DFT results

Calculations on Sr2GeSe4 in Ama2 with r²SCAN yield a lowest zone-center optical phonon frequency (negative if imaginary) of 32.21 cm⁻¹, a ⟨ε_∞⟩ of 5.408 and an orientationally averaged refractive index in the long-wavelength limit of 2.325. With PBEsol, we obtain for orthorhombic RuB2 (+0.75% shear strain between [001] and [100]) a lowest zone-center optical phonon frequency (negative if imaginary) of 137.3 cm⁻¹. Calculations on ordered Hg0.8Cd0.2Se0.2Te0.8 in R3m with PBEsol yield an average volume per atom of 33.3 A^3/atom. Calculations on CsNO3 in Pmmn with GW (G₀W₀@HSE06) yield a theoretical energy band gap of 7.78 eV.